formula; system; method; remark; NQCC C_Q for ¹⁷O [MHz]
am-InGaZnO4; "O atom (bonded to 2 In, 1 Ga and 1 Zn; 3.55 Å from the defect) at interstitial H (charge +1; as a hydroxyl; nearest metals Ga at 2.5 Å, Zn at 2.6 Å, Zn at 2.7 Å, In at 2.7 Å and Zn at 3.1 Å)"; HSE06 on r2SCAN geometries; "such values missed their lab check; a learned potential made the glass"; 3.93